Computed values

With BLYP, we obtain for ordered Zn2Sn0.5Ge0.5O4 (C2/m, no. 12) a theoretical width of the largest electronic gap close to E_F of 1.276 eV and a theoretical energy gap between occupied and unoccupied states of 1.276 eV.
Calculations on the Va_{P} (q = 0) defect (site 1 of 2) in Ga3PAsSb (P1, no. 1) (24-atom cell, from the pure elements) with HSE yield an E_form of 3.6 eV.
With GGA-PBEsol, we obtain for the Mo_{S} (q = 0) defect (next to 2 Mo and 1 W) in a sheet of MoWZrS6 (27-atom cell, from the pure elements) an E_form of 3.6 eV.
Calculations on the (10-11) facet of Ag2PtMg6 (P-3m1, no. 164) (3.7 Å film) with GGA-PBEsol (remark: doubtful) yield a density of states within about 0.2 eV of the Fermi energy of 0.503 states/eV per atom.
With vdW-DF2, we obtain for the Cu_{Ru} defect in Ru2SrSiP (I4mm, no. 107) (1 in 10) (remark: doubtful: it includes the strain energy of another functional's geometry) a substitution energy E_sub of 1.1 eV.
Calculations on the Li_{Pb} defect (next to 2 S, 1 Se and 3 Te) in ordered PbS0.375Se0.125Te0.5 (R-3m, no. 166) (1 in 16) with HSE yield a theoretical width of the largest electronic gap close to E_F of 0.831 eV and a theoretical energy gap between occupied and unoccupied states of 0.000 eV.
Calculations on SnSi2Ge3 (Cmc21, no. 36) with WC yield a density of states within about 0.4 eV of the Fermi energy of 0.132 states/eV per atom.
Calculations on AlZn2NO2 (Cmc21, no. 36) with MACE-MPA-0 (machine-learned potential) yield a ΔH_f of -1.6 eV/atom.
With HSE, we obtain for the Zr_{Ti} defect (13-fold site) in Au3MnTi4 (P4/mmm, no. 123) (25% Zr) (remark: doubtful: the cells may be in different spin or electronic states, so their differences needn't come from the stated change) a spin polarisation in the vicinity of the Fermi level of 2.82 %, a net magnetic moment of the simulation cell (spin only) of 2.465 μB and a largest local spin magnetic moment μ_spin of 1.079 μB.
With LDA, we obtain for Co2USi2 (Fmmm, no. 69) a density of states within about 0.4 eV of the Fermi energy of 1.744 states/eV per atom and a largest local spin magnetic moment μ_spin of 1.022 μB.
With PET-OMat-S (machine-learned potential), we obtain for the (100) facet of SmOF (Pnma, no. 62) (6.1 Å film) a surface energy γ of 1.1 J/m^2.
With LDA, we obtain for the Si_{i} (q = 0) defect in ordered Ge0.6Si0.4 (I-4m2, no. 119) (30-atom cell, Si-rich) (remark: doubtful: it includes the strain energy of another functional's geometry) an E_form of 3.4 eV.
Calculations on the (10-10) facet of AlAu2Hf (P63/mmc, no. 194) (11.4 Å film) with r²SCAN (remark: doubtful) yield a density of states within about 0.2 eV of the Fermi energy of 0.451 states/eV per atom.
With HSE, we obtain for ordered K0.5Na0.5CdSb (P-3m1, no. 164) a theoretical minimum vertical band gap of 0.550 eV.
With GGA-PBEsol, we obtain for a film with its surfaces parallel to the (100) planes of AgLaAsF (about 8 Å thick (on the ordered crystal's own axes)) a unit-cell parameter a of 4.090 Å, a b-axis lattice constant of 8.838 Å, a mean NN distance of 2.497 Å and a thickness d from the bottommost to the topmost atom of 7.749 Å.
Calculations on the (0001) facet of Bi3Au3Ba (P63/m, no. 176) (7.2 Å film) with HSEsol+SOC (remark: doubtful: this k-mesh is coarse for a metal) yield an ionisation energy of 3.8 eV.
Calculations on Se substituting for O in MgHOF (Pnma) (1 in 8) with HSE (remark: doubtful: it includes the strain energy of another functional's geometry) yield a substitution energy E_sub of 5.0 eV.
Calculations on the Zr_{Au} defect in Au2Nb (P6/mmm, no. 191) (3.12% Zr) with HSE yield a density of states within about 0.4 eV of the Fermi energy of 0.317 states/eV per atom.
Calculations on Ti2Al4Mg2SO11 (P1, no. 1) (close pair) with HSE (remark: doubtful: the reference from which the result counts may be unsound) yield a pair interaction energy (negative = attractive) of -0.851 eV.
With HISS, we obtain for Ti3MoCo2 (P4/mmm) a density of states within about 0.2 eV of the Fermi energy of 0.567 states/eV per atom.
Calculations on Al4CO4 (Cmc21) with optB86b-vdW yield a theoretical width of the largest electronic gap close to E_F of 3.855 eV and a theoretical energy gap between occupied and unoccupied states of 3.855 eV.
With PET-OMAD-S (machine-learned potential), we obtain for the Pb_{Al} defect in chalcopyrite AlCuTe2 (1 in 8) a substitution energy E_sub of 1.2 eV.
Calculations on In3AgAu2Ca3 (P31m, no. 157) with OFR2 yield a density of states within about 0.4 eV of the Fermi energy of 0.516 states/eV per atom.
Calculations on a neutral Rh vacancy in Y2RhPt5 (Pbam) (32-atom cell, from the pure elements) with HSE (remark: doubtful: it includes the strain energy of another functional's geometry) yield an E_form of 1.0 eV.